Calculated properties

Formula & Symmetry & Case & Theory & Remark & Result \\
\hline
SiO₂(10-10) face of α-quartz with a vicinal silanol density of 7.6 per nm² & - & reaction O-H* + SiH3(NiPr2) → O-SiH3* + HNiPr2 (first ligand exchange), slab model with a 1.31 nm² lateral cell & ωB97M-V//r²SCAN+rVV10 with a CCSD(T) cluster correction & r2SCAN+rVV10 missed its lab check on barriers & activation barrier (largest rise from a minimum to a saddle) 0.16 eV; transition-state energy (relative to the separated reactants) -0.59 eV; reverse barrier (from the adsorbed products) 0.49 eV; overall barrier (largest rise from any state to a later one, desorption included) 0.38 eV \\
monoclinic HfO₂ & #14 & S_O-V_Hf complex, charge -1, spin 1/2, on the O site with 3 Hf at a mean 2.08 Å, about C1 symmetry, nucleus: Hf with 7 O at 1.98 to 2.24 Å, 3.82 Å from the atom with the most spin & HSE06 & this charge is never the stable one & net spin on the atom (in its Voronoi cell) 0.008 electrons; net d spin on the atom (in its PAW sphere) 0.008 electrons \\